- NbTaMgO₆ in P4̄2₁m: PBEsol (remark: without LO-TO splitting) top zone-centre optical mode 867 1/cm